trigonal InCrSnF6 [P3m1, #156] / r2SCAN+U+rVV10 / net magnetisation M of the isolated layer 3 μB per formula unit / layer thickness z_max − z_min from atomic coordinates 3.61 Å / monolayer strain on release from the crystal 0.0 % / interlayer spacing in the crystal 4.88 Å / min. interlayer contact length 3.07 Å
monoclinic SrAl2GeO6 [C2/c, #15], substitutional Ga on the Ge site (GaGe) / hybrid DFT (HSE06) (remark: further charges may be stable) / (−/0) level relative to the valence band maximum 1.18 eV / (−/0) level's depth below the conduction band minimum 4.43 eV
trigonal Lu2CI2 [P-3m1, #164] / r2SCAN+rVV10 / single-layer electron affinity 4.38 eV / layer thickness z_max − z_min from atomic coordinates 6.73 Å / monolayer strain on release from the crystal 0.0 % / interlayer spacing in the crystal 10.30 Å / min. interlayer contact length 4.17 Å
tetragonal hafnium dioxide, interstitial C atom (C(i)) / DD-RSH-CAM / (0/+) level relative to the valence band maximum 4.74 eV / (0/+) level's depth below the conduction band minimum 2.65 eV
hexagonal Bi2Ge3O9 [P63/m, #176], substitutional Sb on the Ge site (SbGe) / hybrid DFT (HSE06) / (−/+) level relative to the valence band maximum 2.51 eV / (−/+) level's depth below the conduction band minimum 2.02 eV
rhombohedral Cd5SeS4 [R3m, #160], substitutional Fe on the Cd site (FeCd), Wyckoff position 3a (0, 0, 0) / r2SCAN+rVV10 with HSE06 band edges / emission bandwidth at room temperature for hole capture by a center of charge 0 0.28 eV
trigonal caesium hexafluorozirconate [P-3m1, #164], substitutional Al on the Zr site (AlZr) / r2SCAN with HSE06 band edges (remark: further charges may be stable) / no. of unpaired electrons for defect charge 0 1 / no. of unpaired electrons for defect charge -1 0.00
ZnMn2O4 [I41/amd], (001) surface, ending in half a plane of Zn over Mn2O4, from the bulk band edges / hybrid DFT (HSE06) / valence band maximum below the vacuum level 6.33 eV
indium(III) phosphide, substitutional Be on the In site adjacent to substitutional O on the P site (BeIn–OP) / hybrid DFT (HSE06) (remark: shallow levels aren't counted) / highest charge state in which the defect is stable 2 e / most negative stable charge state 0 e
(311) monoclinic Lu2ZnO4 surface [C2/m, #12], terminated by 2 Lu, with ZnO4 beneath / DFT (r2SCAN) / displacement of surface lutetium atoms away from the middle of the slab -0.30 Å
rhombohedral TlNdS2 [R-3m, #166], substitutional Tb on the Nd site (TbNd), in the growth regime where the defect forms most readily / r2SCAN+rVV10 with HSE06 band edges / ΔE_f(q = 0) with the Fermi energy at the VBM 0.04 eV
(110) cubic Ga7AlAs8 surface [F-43m, #216], Ga4As4-terminated, with Ga3AlAs4 beneath, from the bulk band edges / DFT (r2SCAN) / valence band maximum below the vacuum level 5.20 eV
AuAsO<sub>4</sub> [C2/c], substitutional Ce impurity at the Au site, in equilibrium with the competing phases the host would decompose into / r2SCAN with HSE06 band edges (remark: further charges may be stable) / formation energy with the Fermi level at midgap 1.12 eV
Ag2GaAlO4 [P-3m1], O vacancy, site 2d at 1/3 2/3 0.08 / r2SCAN with HSE06 band edges (remark: further charges may be stable) / (+/2+) level relative to the valence band maximum 1.03 eV / (+/2+) level's depth below the conduction band minimum 1.40 eV / (0/+) level relative to the valence band maximum 1.35 eV / (0/+) level's depth below the conduction band minimum 1.07 eV
(001) orthorhombic Y2Mg surface [Cmcm, #63], Y2Mg-terminated, with Y2Mg beneath / DFT (r2SCAN) / displacement of surface magnesium atoms away from the middle of the slab 0.04 Å
monoclinic CdZn2S3 [Cc, #9], substitutional Li on the Cd site (LiCd) / hybrid DFT (HSE06) / (−/+) level relative to the valence band maximum 0.33 eV / (−/+) level's depth below the conduction band minimum 2.49 eV